{"formula": "4H-silicon carbide", "case": "Be_Si-Be_Si associate, lowest-energy configuration for each charge state", "xc": "HSE06", "remark": "not checked against measurements", "change in formation energy at a hydrostatic volume change of -1.5% (charge -1, Fermi level at the valence band top) [meV]": -12, "change in formation energy at a hydrostatic volume change of +1.5% (charge -1, Fermi level at the valence band top) [meV]": -2, "change in formation energy at -2% biaxial strain in the (001) plane (charge -1, Fermi level at the valence band top) [meV]": -301, "change in formation energy at +2% biaxial strain in the (001) plane (charge -1, Fermi level at the valence band top) [meV]": -122, "change in formation energy at -1% strain under uniaxial stress along [100] in the most favourable orientation (charge -1, Fermi level at the valence band top) [meV]": -129, "change in formation energy at +1% strain under uniaxial stress along [100] in the most favourable orientation (charge -1, Fermi level at the valence band top) [meV]": -53}
{"formula": "InP (indium phosphide)", "case": "P_In-P_In associate, lowest-energy configuration for each charge state", "xc": "HSE06", "change in formation energy at a hydrostatic volume change of -1.5% (charge +2, Fermi level at the valence band top) [meV]": -186, "change in formation energy at a hydrostatic volume change of +1.5% (charge +2, Fermi level at the valence band top) [meV]": 169, "change in formation energy at -2% biaxial strain in the (001) plane in the most favourable orientation (charge +2, Fermi level at the valence band top) [meV]": -217, "change in formation energy at +2% biaxial strain in the (001) plane in the most favourable orientation (charge +2, Fermi level at the valence band top) [meV]": 244, "change in formation energy at -1% strain under uniaxial stress along [110] in the most favourable orientation (charge +2, Fermi level at the valence band top) [meV]": -2, "change in formation energy at +1% strain under uniaxial stress along [110] in the most favourable orientation (charge +2, Fermi level at the valence band top) [meV]": -34}
{"formula": "monoclinic HfO2", "sg": "P21/c", "case": "Al on Hf's site next to W on Hf's site, in its lowest form at each charge", "xc": "HSE06", "remark": "the supercell may bias an open shell's anisotropy; not checked against measurements", "change in formation energy at a hydrostatic volume change of -1.5% (charge 0) [meV]": -184, "change in formation energy at a hydrostatic volume change of +1.5% (charge 0) [meV]": 188, "change in formation energy at -2% biaxial strain in the (001) plane (charge 0) [meV]": -632, "change in formation energy at +2% biaxial strain in the (001) plane (charge 0) [meV]": 514, "change in formation energy at -1% strain under uniaxial stress along [100] (charge 0) [meV]": -54, "change in formation energy at +1% strain under uniaxial stress along [100] (charge 0) [meV]": 58}
{"formula": "α-quartz germanium dioxide", "case": "N_O-Al_Ge associate, lowest-energy configuration for each charge state", "xc": "HSE06", "remark": "the supercell may bias an open shell's anisotropy; not checked against measurements", "change in formation energy at a hydrostatic volume change of -1.5% (charge 0) [meV]": 35, "change in formation energy at a hydrostatic volume change of +1.5% (charge 0) [meV]": -37, "change in formation energy at -2% biaxial strain in the (001) plane (charge 0) [meV]": 75, "change in formation energy at +2% biaxial strain in the (001) plane (charge 0) [meV]": -86, "change in formation energy at -1% strain under uniaxial stress along [100] in the most favourable orientation (charge 0) [meV]": -9, "change in formation energy at +1% strain under uniaxial stress along [100] in the most favourable orientation (charge 0) [meV]": -33}
{"formula": "cubic zinc sulfide", "case": "V_Zn-Ag_Zn associate, lowest-energy configuration for each charge state", "xc": "HSE06", "remark": "the pair may not be bound; not checked against measurements", "change in formation energy at a hydrostatic volume change of -1.5% (charge -3, Fermi level at the valence band top) [meV]": 0, "change in formation energy at a hydrostatic volume change of +1.5% (charge -3, Fermi level at the valence band top) [meV]": -20, "change in formation energy at -2% biaxial strain in the (001) plane in the most favourable orientation (charge -3, Fermi level at the valence band top) [meV]": -206, "change in formation energy at +2% biaxial strain in the (001) plane in the most favourable orientation (charge -3, Fermi level at the valence band top) [meV]": -337, "change in formation energy at -1% strain under uniaxial stress along [110] in the most favourable orientation (charge -3, Fermi level at the valence band top) [meV]": -132, "change in formation energy at +1% strain under uniaxial stress along [110] in the most favourable orientation (charge -3, Fermi level at the valence band top) [meV]": -87}
{"formula": "wurtzite GaN", "sg": "P63mc", "case": "As on N's site next to interstitial Li, in its lowest form at each charge", "xc": "HSE06", "remark": "not checked against measurements", "change in formation energy at a hydrostatic volume change of -1.5% (charge +1, Fermi level at the valence band top) [meV]": 412, "change in formation energy at a hydrostatic volume change of +1.5% (charge +1, Fermi level at the valence band top) [meV]": -401, "change in formation energy at -2% biaxial strain in the (001) plane (charge +1, Fermi level at the valence band top) [meV]": 895, "change in formation energy at +2% biaxial strain in the (001) plane (charge +1, Fermi level at the valence band top) [meV]": -702, "change in formation energy at -1% strain under uniaxial stress along [100] in the most favourable orientation (charge +1, Fermi level at the valence band top) [meV]": 181, "change in formation energy at +1% strain under uniaxial stress along [100] in the most favourable orientation (charge +1, Fermi level at the valence band top) [meV]": -113}